We ran DFT (r2SCAN) on Si-site Al complexed with the O vacancy in alpha-quartz SiO2 (most stable configuration of each charge state) (remark: not checked against measurements) and found that its relaxation volume of the defect with charge +1, electron chemical potential at the VBM is 5.0 Å^3, its charge-state +1 relaxation volume, Fermi level pinned to the conduction band edge is 19.9 Å^3, its linear strain dependence of the formation energy under in-plane biaxial tension on (001), defect charge +1, Fermi level pinned at the valence band edge is -15 meV/%, its strain derivative of the defect formation energy for uniaxial stress along [100] (tensile strain positive), charge state +1, E_F at the VBM, minimum over defect orientations is -29 meV/% and its formation energy change per unit tensile strain under [100] uniaxial stress, highest value over orientations, q = +1, E_F at the valence band maximum is 8 meV/%.